{"compound": "manganous chloride (MnCl2)", "space_group": "Ccce", "system": "neutral missing Mn atom (V_Mn), 24-atom supercell, Mn-rich conditions", "method": "PBE+D3(BJ)", "remark": "doubtful", "ΔE_f [eV]": 3.13}
{"compound": "Si2P2S", "space_group": "Cmc21", "method": "DFT (PBEsol)", "hole conductivity effective mass (directional harmonic mean) [m₀]": 0.425, "Hill-averaged shear modulus G_H [GPa]": 38.05, "modulus of elasticity (Hill average) [GPa]": 87.40, "ν_VRH": 0.148, "polycrystalline longitudinal sound velocity [km/s]": 6.013}
{"compound": "GeSi3", "space_group": "P3m1", "system": "Mg substitutional on Si (Mg_Si) (next to 1 Ge and 3 Si), 1 out of 27", "method": "MS2", "remark": "doubtful: it includes the strain energy of another functional's geometry", "ΔE_sub [eV]": 2.25}
{"compound": "YNbO4", "space_group": "P2/c", "method": "DFT (PBEsol)", "lattice constant a [Å]": 5.090, "unit-cell parameter b [Å]": 5.395, "lattice constant c [Å]": 5.281}
{"compound": "(101) NbNiSi surface", "space_group": "P42/mmc", "system": "film thickness 6.6 Å", "method": "DFT (PBE)", "electron work function [eV]": 3.49}
{"compound": "(11-20) AuCuSn2 surface", "space_group": "P-6m2", "system": "film thickness 10.8 Å", "method": "DFT (PBE)", "density of states within about 0.2 eV of the Fermi energy [states/eV per atom]": 0.423}
{"compound": "rock-salt PbSe", "space_group": "Fm-3m", "system": "neutral Pb vacancy, 32-atom cell", "method": "DFT (PBE)", "average outward displacement of the defect's nearest neighbors [Å]": 0.048, "maximum atomic displacement in the host lattice [Å]": 0.071}
{"compound": "2H-TaS2", "space_group": "P63/mmc", "system": "sheet, 2 layers", "method": "LDA (VWN)", "density of states within about 0.2 eV of the Fermi energy [states/eV per atom]": 0.754}
{"compound": "lanthanum oxide iodide (LaOI)", "space_group": "P4/nmm", "system": "freestanding sheet, thickness 1 layer", "method": "PET-OMAD-S+D3(BJ) (machine-learned potential)", "cleaving energy [J/m²]": 0.52}
{"compound": "wurtzite InN", "space_group": "P63mc", "system": "(11-20) surface, 3.5 Å film", "observed": "InN (P63mc): electron affinity = 5.8 eV", "method": "DFT (PBEsol)", "E_vac − E_CBM [eV]": 4.45}
{"compound": "(100) IrRh5 surface", "space_group": "C2/m", "system": "film thickness 13.3 Å", "method": "DFT (PBE)", "surface energy per unit area [J/m²]": 2.04}
{"compound": "(100) SnSiO4 surface", "space_group": "Pmn21", "system": "film thickness 7.4 Å", "method": "HSE06@PBE", "valence band maximum below the vacuum level [eV]": 7.87}
{"compound": "Al2PAs", "space_group": "R3m", "system": "(11-20) surface, 9.9 Å film", "method": "HSEsol", "valence band maximum below the vacuum level [eV]": 5.99}
{"compound": "Hg3AsSe3SI", "space_group": "P63mc", "system": "freestanding sheet, 3 ML", "method": "PBE+D3(BJ)", "computed direct band gap [eV]": 0.774}
{"compound": "(010) Ge7C surface", "space_group": "Cm", "system": "film thickness 3.8 Å", "method": "PBE+D3", "remark": "doubtful: it includes the strain energy of another functional's geometry", "surface energy per unit area [J/m²]": 0.75}
{"compound": "manganese thiochromite (MnCr2S4)", "space_group": "Fd-3m", "system": "neutral S self-interstitial (S_i), 28 atoms per supercell", "method": "DFT (PBE)", "net μ_spin per cell [Bohr magnetons]": 4, "largest on-site spin moment [Bohr magnetons]": 4.221}
{"compound": "rocksalt hafnium(IV) carbide", "space_group": "Fm-3m", "system": "N substitutional on C (N_C), 1 out of 16", "method": "DFT (PBEsol)", "density of states within about 0.4 eV of the Fermi energy [states/eV per atom]": 0.145}
{"compound": "Cu3Al", "space_group": "P4/mmm", "system": "neutral Cu-on-Al antisite defect (Cu_Al), 32 atoms per supercell", "method": "DFT (PBE)", "average outward displacement of the defect's nearest neighbors [Å]": -0.008, "maximum atomic displacement in the host lattice [Å]": 0.016}
{"compound": "CdMgS2", "space_group": "P3m1", "method": "DFT (PBE)", "lattice constant a [Å]": 4.123, "lattice constant c [Å]": 6.671}
{"compound": "YAlSi", "space_group": "Cmcm", "system": "neutral Al-on-Y antisite, 36-atom cell, from the pure elements", "method": "r2SCAN meta-GGA", "ΔE_f [eV]": 3.44}
{"compound": "(11-20) VSiC2 surface", "space_group": "P3m1", "system": "film thickness 7.8 Å", "method": "MACE-MPA-0 (machine-learned potential)", "surface energy per unit area [J/m²]": 2.12}
{"compound": "Ga4P2SbAs", "space_group": "I-4", "method": "SevenNet-l3i5 (machine-learned potential)", "formation enthalpy [eV/atom]": -0.32}
{"compound": "(110) Ca3BN3 surface", "space_group": "P4/mmm", "system": "film thickness 7.5 Å", "method": "DFT (PBE)", "valence band maximum below the vacuum level [eV]": 2.45}
{"compound": "TiTaNbC3", "space_group": "I4mm", "system": "neutral missing C atom (V_C) (next to 1 Nb, 1 Ta and 4 Ti), 30-atom supercell, referenced to the pure elements", "method": "DFT-LDA", "ΔE_f [eV]": 0.64}